Computed values

| compound | case | functional | remark | transition-state energy relative to the gas-phase reactant [eV] |
|---|---|---|---|---|
| N2H4(ads) → NH2NH(ads) + H(ads) on acetylacetonate-covered Ir(111) (1.9 ligands/nm²) | 1.61 nm² cell, acac: acetylacetonate | rev-vdW-DF2 | this method missed its lab check on clean surfaces' barriers; any barrier to entering the layer is left out | -0.92 |
| dissociation of adsorbed CH3CH2OH into adsorbed CH3CHOH and H on C6H6-precovered Mo(110) (1.7 C6H6 per nm²) | in-plane cell area 1.75 nm² | rev-vdW-DF2 | this method missed its lab check on clean surfaces' barriers; any barrier to entering the layer is left out | -0.14 |